With ωB97M(2)//PBE0-D3(BJ), we obtain for the gas-phase reaction CH3CH(CH3)NCHCHNH → CH3CHCH3 + NHCHCHN (remark: not checked against measurements) a 298 K enthalpy of reaction of 331.6 kJ/mol.